Calculated properties

- decomposition of surface-bound C2H4 to surface-bound CH2CH and H on Mo(110) with 8.0 coadsorbed O atoms per nm², 1.12 nm² surface supercell: optB88-vdW//rev-vdW-DF2 (remark: the same calculation in rev-vdW-DF2 missed its lab check on clean surfaces' barriers; the layer rearranges into a higher form than its reference, and a lower one may exist) activation barrier from the adsorbed reactant 0.83 eV, reverse activation barrier from the separately adsorbed products 0.63 eV, energy of the transition state less that on the clean surface, both relative to the gas 0.85 eV
- reaction cyclo[C(CH(CH3)2)CH(O)CHC(CH3)CHCH]* → cymene* + O* on Ru(0001), cymene: p-cymene: optB88-vdW//rev-vdW-DF2 (remark: the same calculation in rev-vdW-DF2 missed its lab check) activation barrier from the adsorbed reactant 0.50 eV